With r2SCAN's bands fitted to HSE06's (with spin-orbit coupling), we obtain for CaSn4Te5 in I4/m (temperature: 600, bands: hse06, carriers: holes, doping: 19) an Eg used (HSE06+SOC) of 0.71 eV.
Calculations on PaNbO5 in #57 with DFT-r2SCAN yield a ΔEf of -3.38 eV per atom.
With r2SCANh, we obtain for Ba3Nb5O14N in #7 (remark: without LO-TO splitting) a highest phonon wavenumber at q = 0 (without LO–TO splitting) of 994 cm-1.
With r2SCAN+rVV10, we obtain for In2Se5 in #5 an atomic volume of 28.3 A^3/atom.
Calculations on LaSc2O4 in Cmcm with DFT-r2SCAN yield a bulk modulus B of 171 GPa.
With DFT-r2SCAN, we obtain for In3Ga4 in #57 an imaginary part of the interband dielectric function averaged over 800–2500 nm of 117.8, a spectrally averaged (700–1350 nm) volume-normalised absorption of a small nanosphere in water of 0.9 μm² per μm³ and a spectrally averaged (400–700 nm) volume-normalised absorption of a small nanosphere in water of 3.7 μm² per μm³.
With AMSET without the carriers' screening of phonons (r2SCAN's bands fitted to HSE06's, with spin-orbit coupling), we obtain for NaPbLaTe3 in #44 (temperature: 600, bands: hse06, carriers: holes, doping: 19) a p-type Seebeck coefficient S (10¹⁹ cm⁻³, 600 K, AMSET) of 416 μV K⁻¹, a (S²σ)_max for hole doping (AMSET, T = 600 K) of 14.4 μW/(cm K²), an AMSET best-axis power factor S²σ at optimal hole doping at 600 K of 28.9 μW/(cm K²), an AMSET peak σS² along the most favorable axis divided by σS² along the least favorable axis at equal p-type doping and 600 K of 4.9 and a figure of merit zT at 600 K and optimal hole doping, using an assumed value of κl of 0.52.
With DFT-r2SCAN, we obtain for Hg3Ge18O6N20 in P-6 a ρ of 5.58 g cm⁻³, a cohesive energy Ec of 4.35 eV per atom and a density of states at the Fermi level of 0.04 per eV per atom.